{"compound": "Cr2PtB2", "space_group": "Immm", "method": "MACE-MPA-0 (machine-learned potential)", "remark": "not the ground state", "lowest q = 0 optical phonon frequency ν_opt (minus sign if imaginary) [cm^-1]": 178.1}